Simulation summary

Within derived from HSE06, and from the study of doping limits (r²SCAN+rVV10, against HSE06's band edges), MgHg2Se2S (space group Cmc21) is found to have a Fermi energy range ΔE_F between the two doping limits of 1.52 eV.
cubic K2Sn2O3 was studied in derived from HSE06, and from the study of doping limits (r²SCAN+rVV10, against HSE06's band edges), where its Fermi energy range ΔE_F between the two doping limits equals 2.82 eV.
Within derived from HSE06+D3, and from the study of doping limits (r²SCAN, against HSE06's band edges), chalcopyrite zinc silicon arsenide is found to have a Fermi energy range ΔE_F between the two doping limits of 1.62 eV.
InGaAsP (space group R3m) was studied in derived from HSE06, and from the study of doping limits (r²SCAN+rVV10, against HSE06's band edges), where its Fermi energy range ΔE_F between the two doping limits equals 2.10 eV.
Sc2SnTe4 (space group Pnma) was studied in derived from HSE06, and from the study of doping limits (r²SCAN+rVV10, against HSE06's band edges), where its Fermi energy range ΔE_F between the two doping limits equals 0.66 eV.
In6TeO12 (space group R-3) was studied in derived from HSE06, and from the study of doping limits (r²SCAN, against HSE06's band edges), where its Fermi energy range ΔE_F between the two doping limits equals 2.14 eV.
orthorhombic calcium titanate (space group Pnma) was studied in derived from HSE06, and from the study of doping limits (r²SCAN, against HSE06's band edges), where its Fermi energy range ΔE_F between the two doping limits equals 3.66 eV.
Within derived from HSE06, and from the study of doping limits (r²SCAN+rVV10, against HSE06's band edges), Cd3Te2Se (space group Cc) is found to have a Fermi energy range ΔE_F between the two doping limits of 2.16 eV.